{"compound": "YAu5", "space_group": "P-62m", "method": "PBEsol", "calculated band gap Eg [eV]": 0.00}
{"compound": "NaBa4CuC2O10", "space_group": "I-42m", "system": "under 3 GPa pressure", "method": "HSE06", "calculated band gap Eg [eV]": 2.83}
{"compound": "Ba2IrNiO6", "space_group": "Fm-3m", "method": "LDA", "calculated band gap Eg [eV]": 0.00}
{"compound": "Mg5SSeTe3", "space_group": "R3m", "system": "+1.6% uniaxial strain along [0001]", "method": "RS-DDH+SOC", "calculated band gap Eg [eV]": 2.60}
{"compound": "Sb4Se3", "space_group": "Pnma", "system": "under 2 GPa pressure", "method": "HSE06+D3(BJ)", "calculated band gap Eg [eV]": 1.30}
{"compound": "Sr3Ca3Pt3Ag2Au", "space_group": "C2", "method": "rVV10", "calculated band gap Eg [eV]": 0.00}
{"compound": "SbSBr", "space_group": "C2/m", "system": "under 4 GPa pressure", "method": "r2SCAN+rVV10", "calculated band gap Eg [eV]": 1.49, "experiment": "SbSBr (Pnma) at ambient pressure: optical gap = 2.2 eV (approximate, light absorption)"}
{"compound": "ordered HfZn0.5Cd0.5", "space_group": "P4/mmm", "system": "constrained to the Hf2ZnIn lattice", "method": "HSE06", "calculated band gap Eg [eV]": 0.00}
{"compound": "Mg2Y3Ag", "space_group": "P4/mmm", "method": "HSE06", "calculated band gap Eg [eV]": 0.00}
{"compound": "Na2MoBr6", "space_group": "R-3", "system": "-3% uniaxial strain along [11-20]", "method": "HSE06", "remark": "doubtful", "calculated band gap Eg [eV]": 1.11}
{"compound": "ordered Hf0.5Zr0.5SiO4", "space_group": "I-4", "system": "(001) biaxial strain, ε∥ = +2.4%, ε⊥ = 0", "method": "HSEsol", "calculated band gap Eg [eV]": 5.74}
{"compound": "RbAgZnO2", "space_group": "I4mm", "system": "constrained to the RbKZnO2 lattice", "method": "N12", "calculated band gap Eg [eV]": 0.32}
{"compound": "Hg3S2Se", "space_group": "Cmc21", "method": "HSE06", "calculated band gap Eg [eV]": 0.25}
{"compound": "K2HfH6", "space_group": "P-62m", "method": "MS2", "calculated band gap Eg [eV]": 4.25}
{"compound": "Zr2TiAg", "space_group": "P42/mmc", "method": "MS-B86bl", "calculated band gap Eg [eV]": 0.00}
{"compound": "ordered In0.5Al0.5As0.5Sb0.5", "space_group": "Pmm2", "system": "under 2 GPa pressure", "method": "HSE06", "calculated band gap Eg [eV]": 0.95}
{"compound": "LaHf3", "space_group": "P-6m2", "method": "r2SCAN+SOC", "calculated band gap Eg [eV]": 0.00}
{"compound": "CsAg2RhF6", "space_group": "R-3", "system": "+0.8% axial strain in the [11-20] direction", "method": "optB88-vdW", "calculated band gap Eg [eV]": 1.62}
{"compound": "ordered In0.2Al0.8Sb", "space_group": "I-4", "system": "constrained to the GaAl4Sb5 lattice", "method": "HSEsol", "calculated band gap Eg [eV]": 1.66}
{"compound": "Ba2AlTaO6", "space_group": "Fm-3m", "method": "LDA", "calculated band gap Eg [eV]": 3.68}
{"compound": "MgBe2SeS2", "space_group": "Cc", "method": "PBE0-1/3+SOC", "calculated band gap Eg [eV]": 4.96}
{"compound": "RbCdIrBr6", "space_group": "P312", "method": "PBEsol", "calculated band gap Eg [eV]": 1.96}
{"compound": "MgPb3SeSTe2", "space_group": "Pm", "method": "HLE17", "calculated band gap Eg [eV]": 1.58}
{"compound": "HfSiC2", "space_group": "P3m1", "method": "r²SCAN", "calculated band gap Eg [eV]": 1.53}